| compound | space group | case | functional | remark | result |
|---|---|---|---|---|---|
| the gas-phase dissociative ionization e⁻ + TiF2Cl → TiFCl⁺ + F + 2 e⁻ | - | - | ωB97M-V//ωB97X-D3(BJ) | not checked against measurements | thermochemical threshold at 0 K 14.15 eV |
| gaseous ClOF⁻ | - | doublet, anion of: fluorooxochlorine | ωB97X-D3(BJ) | - | Cl-O internuclear distance 1.605 Å; Cl-F internuclear distance 2.141 Å; F–Cl–O interatomic angle 180 degrees |
| the gas-phase dissociative electron attachment e⁻ + RuH2 → RuH + H⁻ | - | - | B2GP-PLYP-D3(BJ)//ωB97X-D3(BJ) | not checked against measurements | thermochemical threshold at 0 K 2.01 eV |
| Y,F-codoped t-HfO2 (P42/nmc) with 12.5% Y on the cation sublattice and 6.25% F on the anion sublattice | - | no applied stress, one SQS realization with cell contents Hf28Y4O60F4 | HSE06 hybrid DFT | not checked against measurements; the tetragonal cell is distorted, and is tetragonal only on average | shortest cell edge in the pseudocubic setting 5.104 Å; intermediate pseudocubic lattice parameter 5.122 Å; largest of the three pseudocubic cell lengths 5.250 Å |
| the gas-phase dissociative electron attachment e⁻ + SnF2(OH)2 → SnF(OH)2 + F⁻ | - | - | r²SCAN-D4//ωB97X-D3(BJ) | not checked against measurements | thermochemical threshold at 0 K 1.32 eV |
| the gas-phase dissociation Si(OH)2(OMe)2 → Si(OH)(OMe)2 + OH | - | - | CCSD(T)//ωB97X-D3(BJ) | not checked against measurements | bond dissociation energy at 0 K 5.94 eV |
| the aqueous cleavage of the In-P bond of InCl2(H2O)-PH2 (a cluster model of InP) by HF | - | 3 further explicit waters, etchant at 1 mol/L, an alternative to the lowest path found, a path on which the metal first binds the new group | LC-ωPBE-D3(BJ)/SMD//B3LYP-D4 | this method missed its lab check; rough, as a constrained structure stands in for a saddle; the metal has fewer neighbors than in many solids, so may react far more easily than its film; the metal may hold too few waters; ωB97M-V's barriers on metals are below measured ones | ΔG‡(25 °C, largest rise from reactants or any earlier minimum) 48.9 kJ mol⁻¹ |
| GeSi3 | P-4m2 | Se on Ge's site, an ordered alloy | r²SCAN with HSE06 band edges | such peaks were too low in GaN; this method missed its lab check on levels | emission maximum assuming radiative electron capture by a center of charge +2 0.52 eV |